DFT results

According to optB86b-vdW, monoclinic Ni2FeSe4 [C2/m] has a net moment of 0.29 μB/atom.